a hydrogen-like model (on r2SCAN+rVV10's band mass) run on BAs in No. 166, H interstitial (remark: a hydrogen-like estimate) finished: distance of the deepest charge transition level from the closer band edge = 0.03 eV, donor CTL below the CB minimum = 0.03 eV
r2SCAN+rVV10, against HSE06's band edges run on PaOBr3 in No. 12, Zr on the Pa site finished: distance of the deepest charge transition level from the closer band edge = 1.24 eV, acceptor transition level of the dopant relative to the valence-band maximum = 1.24 eV
r2SCAN+rVV10, against HSE06's band edges run on Mg2Ga2Te2S3 in No. 164, Li on the Mg site finished: distance of the deepest charge transition level from the closer band edge = 0.19 eV, acceptor transition level relative to the valence band maximum = 0.19 eV, classical capture barrier = 0.79 eV, acceptor PL peak energy = 1.32 eV
r2SCAN+rVV10, against HSE06's band edges run on (NH4)2C4O4 in No. 12, B on the C site finished: distance of the deepest charge transition level from the closer band edge = 1.77 eV, acceptor transition level of the dopant relative to the valence-band maximum = 1.77 eV
r2SCAN+rVV10, against HSE06's band edges run on Ag2HgSiTe3Se in No. 8, H interstitial finished: distance of the deepest charge transition level from the closer band edge = 0.42 eV, donor CTL below the CB minimum = 0.51 eV, acceptor transition level relative to the valence band maximum = 0.42 eV, formation energy of H_i⁺ at the VBM = 1.05 eV
a hydrogen-like model (on r2SCAN+rVV10's band mass) run on Ba3SrC6 in No. 8, N on the C site (remark: a hydrogen-like estimate) finished: distance of the deepest charge transition level from the closer band edge = 0.02 eV, dopant donor ionization energy E_C − E_D = 0.02 eV
r2SCAN+rVV10, against HSE06's band edges run on Ge3SiTe4 in No. 31, H interstitial finished: distance of the deepest charge transition level from the closer band edge = 0.08 eV, donor CTL below the CB minimum = 0.08 eV, acceptor transition level relative to the valence band maximum = 0.41 eV, formation energy of H_i⁺ at the VBM = 1.04 eV
r2SCAN+rVV10, against HSE06's band edges run on InSeS in No. 14, H interstitial finished: distance of the deepest charge transition level from the closer band edge = 0.95 eV, donor CTL below the CB minimum = 1.17 eV, acceptor transition level relative to the valence band maximum = 0.95 eV, formation energy of H_i⁺ at the VBM = -0.10 eV